## marcasite-type ruthenium diantimonide, +1.2% biaxial strain in the (001) plane
vdW-DF-C09 results
elastic strain energy: 6.286 meV/atom
direction-averaged in-plane stress σ<sub>ip</sub> (positive for tension): 3.753 GPa

## TiSi4C5 [R3m], -2.4% biaxial strain in the (11-20) plane
MACE-MPA-0 (machine-learned potential) results
elastic strain energy: 16.38 meV/atom
direction-averaged in-plane stress σ<sub>ip</sub> (positive for tension): -9.980 GPa

## wurtzite aluminum nitride [P6<sub>3</sub>mc, No. 186], -0.75% biaxial strain in the (0001) plane
PBEsol results
elastic strain energy: 1.684 meV/atom
direction-averaged in-plane stress σ<sub>ip</sub> (positive for tension): -3.485 GPa

## PbSi<sub>2</sub>Ge<sub>3</sub> [Cm, No. 8], +1.5% biaxial strain in the (100) plane
MACE-MPA-0 (machine-learned potential) results
elastic strain energy: 2.390 meV/atom
direction-averaged in-plane stress σ<sub>ip</sub> (positive for tension): 1.007 GPa

## PbGa<sub>2</sub>O<sub>4</sub> [Cc, No. 9], -0.75% biaxial strain in the (001) plane
PET-OMat-S (machine-learned potential) results
elastic strain energy: 0.714 meV/atom
direction-averaged in-plane stress σ<sub>ip</sub> (positive for tension): -0.969 GPa

## HfZr<sub>2</sub>Ti<sub>3</sub>N<sub>6</sub> [P3m1, No. 156], +1% biaxial strain in the (11-20) plane
SevenNet-0 (machine-learned potential) results
elastic strain energy: 2.632 meV/atom
direction-averaged in-plane stress σ<sub>ip</sub> (positive for tension): 3.849 GPa

## HZO [Pmmn, No. 59], +2% uniaxial strain along [010]
PET-OMAD-S (machine-learned potential) results
elastic strain energy: 3.221 meV/atom
applied uniaxial stress (σ > 0 for tension): 4.755 GPa

## scandium aluminate [R3c, No. 161], +0.8% biaxial strain in the (0001) plane
PET-OMat-S (machine-learned potential) results
elastic strain energy: 1.883 meV/atom
direction-averaged in-plane stress σ<sub>ip</sub> (positive for tension): 3.627 GPa

## chalcopyrite CdSnSb<sub>2</sub>, -1.5% biaxial strain in the (001) plane
r2SCAN results
elastic strain energy: 2.851 meV/atom
direction-averaged in-plane stress σ<sub>ip</sub> (positive for tension): -0.843 GPa

## magnesium germanium nitride [P3m1, No. 156], +3% biaxial strain in the (0001) plane, other dimensions held
PET-OMAD-S (machine-learned potential) results
elastic strain energy: 21.07 meV/atom
direction-averaged in-plane stress σ<sub>ip</sub> (positive for tension): 8.731 GPa

## Ag5In3Sb4 [Pmm2], -0.8% biaxial strain in the (001) plane
MACE-MPA-0 (machine-learned potential) results
elastic strain energy: 0.459 meV/atom
direction-averaged in-plane stress σ<sub>ip</sub> (positive for tension): -0.388 GPa

## In2PSb [P3m1], +1.5% uniaxial strain along [0001]
SevenNet-l3i5 (machine-learned potential) results
elastic strain energy: 1.472 meV/atom
applied uniaxial stress (σ > 0 for tension): 1.003 GPa

## Mg<sub>2</sub>Cd<sub>2</sub>Se<sub>3</sub>Te [P3m1, No. 156], +3.6% biaxial strain in the (0001) plane, other dimensions held
PBE results
elastic strain energy: 21.33 meV/atom
direction-averaged in-plane stress σ<sub>ip</sub> (positive for tension): 2.922 GPa

## Ga<sub>2</sub>TeSe [P6<sub>3</sub>mc, No. 186], -3% biaxial strain in the (0001) plane
PET-MAD-S 1.6+D3(BJ) (machine-learned potential) results
elastic strain energy: 16.70 meV/atom
direction-averaged in-plane stress σ<sub>ip</sub> (positive for tension): -3.436 GPa

## marcasite iron disulfide, +1.6% uniaxial strain along [001]
LDA results
elastic strain energy: 2.917 meV/atom
applied uniaxial stress (σ > 0 for tension): 4.703 GPa

## sodium nitrite [Imm2, No. 44], +4.5% shear strain between [001] and [100]
PBEsol results
elastic strain energy: 0.418 meV/atom
shearing stress: 0.218 GPa

## Ti<sub>2</sub>GaAl [P4/mmm, No. 123], +3% uniaxial strain along [110]
MACE-MPA-0 (machine-learned potential) results
elastic strain energy: 5.128 meV/atom
applied uniaxial stress (σ > 0 for tension): 3.489 GPa

## GeSi<sub>2</sub>O<sub>6</sub> [C2, No. 5], +1.6% biaxial strain in the (100) plane
PET-OMAD-S (machine-learned potential) results
elastic strain energy: 1.770 meV/atom
direction-averaged in-plane stress σ<sub>ip</sub> (positive for tension): 1.374 GPa

## zirconium titanate [Pmn2<sub>1</sub>, No. 31], -2% biaxial strain in the (001) plane
PET-MAD-S 1.6 (machine-learned potential) results
elastic strain energy: 0.945 meV/atom
direction-averaged in-plane stress σ<sub>ip</sub> (positive for tension): -0.181 GPa

## Ga<sub>4</sub>P<sub>2</sub>AsSb [Pmm2, No. 25], +1% biaxial strain in the (100) plane
GFN1-xTB (tight binding) results
elastic strain energy: 1.913 meV/atom
direction-averaged in-plane stress σ<sub>ip</sub> (positive for tension): 1.244 GPa

## MgCdTe<sub>2</sub> [R3m, No. 160], -3% biaxial strain in the (0001) plane
PET-OMat-S (machine-learned potential) results
elastic strain energy: 12.63 meV/atom
direction-averaged in-plane stress σ<sub>ip</sub> (positive for tension): -1.996 GPa

## BaCaTiO<sub>4</sub> [I4mm, No. 107], -0.8% biaxial strain in the (100) plane
rigid-ion Morse (force field) results
elastic strain energy: 1.033 meV/atom
direction-averaged in-plane stress σ<sub>ip</sub> (positive for tension): -1.504 GPa

## L11 PtCu [R-3m, No. 166], +1% biaxial strain in the (0001) plane
MEAM (force field) results
elastic strain energy: 2.612 meV/atom
direction-averaged in-plane stress σ<sub>ip</sub> (positive for tension): 2.941 GPa

## ZrNiAl [P-62m, No. 189], -4.5% biaxial strain in the (0001) plane
PET-MAD-S 1.6 (machine-learned potential) results
elastic strain energy: 4.972 meV/atom
direction-averaged in-plane stress σ<sub>ip</sub> (positive for tension): -1.355 GPa

## GaAlO<sub>3</sub> [Cm, No. 8], +3% uniaxial strain along [100]
PBE results
elastic strain energy: 4.338 meV/atom
applied uniaxial stress (σ > 0 for tension): 4.690 GPa

## HfTi<sub>3</sub>N<sub>4</sub> [P4/mmm, No. 123], +0.5% biaxial strain in the (001) plane
SevenNet-0 (machine-learned potential) results
elastic strain energy: 1.098 meV/atom
direction-averaged in-plane stress σ<sub>ip</sub> (positive for tension): 3.411 GPa

## Na2ZnBr4 [Pnma], +1.6% biaxial strain in the (001) plane
PET-OMat-S (machine-learned potential) results
elastic strain energy: 1.026 meV/atom
direction-averaged in-plane stress σ<sub>ip</sub> (positive for tension): 0.315 GPa

## Ge<sub>9</sub>Si [R3m, No. 160], -0.5% biaxial strain in the (0001) plane
GFN1-xTB (tight binding) results
elastic strain energy: 0.540 meV/atom
direction-averaged in-plane stress σ<sub>ip</sub> (positive for tension): -0.710 GPa

## InGaPAs [R3m], +3.6% biaxial strain in the (0001) plane
r2SCAN results
elastic strain energy: 27.28 meV/atom
direction-averaged in-plane stress σ<sub>ip</sub> (positive for tension): 4.718 GPa

## osbornite (titanium nitride), +1.5% biaxial strain in the (001) plane, other dimensions held
PET-OMAD-S (machine-learned potential) results
elastic strain energy: 9.015 meV/atom
direction-averaged in-plane stress σ<sub>ip</sub> (positive for tension): 9.902 GPa

## Cd<sub>6</sub>ZnS<sub>7</sub> [Cm, No. 8], +3.38% shear strain between [100] and [010]
PET-OMAD-S (machine-learned potential) results
elastic strain energy: 2.226 meV/atom
shearing stress: 0.888 GPa

## Li<sub>5</sub>NCl<sub>2</sub> [R-3m, No. 166], -1.5% uniaxial strain along [1-100]
PET-MAD-S 1.6 (machine-learned potential) results
elastic strain energy: 0.818 meV/atom
applied uniaxial stress (σ > 0 for tension): -1.309 GPa